[DFT-HSE06] MgMoO4·H2O [P-1]: computed VBM–CBM gap = 5.7 eV
[r²SCANh] kesterite Ag2ZnGeS4 [I-4]: computed VBM–CBM gap = 2.2 eV; vs measured: Ag2ZnGeS4 (phase not stated): band gap 2.5 eV (powder)